Simulation summary

Task: estimate the vdW-DF-cx result for the (10-10) facet of HfZr₂N₃ (hafnium zirconium nitride) [P-3m1, No. 164] (5.5-Å-thick slab).
Answer: density of states within about 0.2 eV of the Fermi level 0.477 states/eV per atom

Task: estimate the PBE result for the (100) facet of Na-Sn compound NaSn₂ [Fmmm, No. 69] (9.3-Å-thick slab) (remark: doubtful).
Answer: density of states within about 0.2 eV of the Fermi level 0.471 states/eV per atom

Task: estimate the vdW-DF-C09 result for the (010) facet of MgAgN (magnesium silver nitride) [Pnma, No. 62] (5.4-Å-thick slab) (remark: doubtful).
Answer: density of states within about 0.2 eV of the Fermi level 0.275 states/eV per atom

Q: What does LDA give for the (11-20) facet of Pt-Ni-Cu-Al compound PtNi₂Cu₂Al₅ [P3m1, No. 156] (7.9-Å-thick slab)?
A: The density of states within about 0.2 eV of the Fermi level is 0.396 states/eV per atom.

Task: estimate the PBE result for the (110) facet of Rh-Co-Al compound RhCoAl₂ [P4/mmm, No. 123] (4.2-Å-thick slab).
Answer: density of states within about 0.2 eV of the Fermi level 0.885 states/eV per atom and largest spin moment on one atom 0.817 μB

Q: What does PBEsol give for the InAlNSb(11-20) surface [P3m1, No. 156] (5.8-Å-thick slab) (remark: doubtful)?
A: The density of states within about 0.2 eV of the Fermi level is 0.101 states/eV per atom.

Q: What does r2SCAN give for a thin film exposing the (001) face of ZrSb (zirconium antimonide) (~8 Å thick, outermost Sb replaced by As)?
A: The density of states within about 0.2 eV of the Fermi level is 0.471 states/eV per atom.

Q: What does LDA give for the (001) facet of Co-Al compound CoAl₂ [P2/m, No. 10] (6.3-Å-thick slab)?
A: The density of states within about 0.2 eV of the Fermi level is 0.625 states/eV per atom.

Task: estimate the r2SCAN result for the (100) facet of ZrTaIr₂Si₂ (zirconium tantalum iridium silicide) [Pmn2₁, No. 31] (7.8-Å-thick slab).
Answer: density of states within about 0.2 eV of the Fermi level 0.620 states/eV per atom

Q: What does optB86b-vdW give for the (11-20) facet of Pd-Zn-Al compound PdZnAl₄ [R-3m, No. 166] (8.3-Å-thick slab)?
A: The density of states within about 0.2 eV of the Fermi level is 0.448 states/eV per atom.

Task: estimate the PBEsol result for the (110) facet of Ir-Sn compound IrSn₂ [Fm-3m, No. 225] (11.2-Å-thick slab) (remark: doubtful).
Answer: density of states within about 0.2 eV of the Fermi level 0.523 states/eV per atom

Q: What does LDA give for the Fe-Co-Pd compound FeCoPd₂ [Pmmm, No. 47]?
A: The density of states within about 0.2 eV of the Fermi level is 1.128 states/eV per atom, the mean Fermi velocity is 2.510 10⁵ m/s, the spin polarisation near the Fermi level is -72.43 % and the largest spin moment on one atom is 2.917 μB.

Task: estimate the rev-vdW-DF2 result for 2H-NbS2 [P63/mmc].
Answer: density of states within about 0.2 eV of the Fermi level 0.877 states/eV per atom

Task: estimate the BLYP result for the (001) facet of Li₂Pt₃B (lithium platinum boride) [P4₃32, No. 212] (6.8-Å-thick slab).
Answer: density of states within about 0.2 eV of the Fermi level 0.321 states/eV per atom

Task: estimate the PBEsol result for the (001) surface of CoPtSi2 [P21] (9.4 Å film).
Answer: density of states within about 0.2 eV of the Fermi level 0.571 states/eV per atom

Q: What does PBEsol give for the ordered Hf₀.₅Ti₀.₅Si(010) surface [Pmc2₁, No. 26] (5.1-Å-thick slab)?
A: The density of states within about 0.2 eV of the Fermi level is 1.070 states/eV per atom.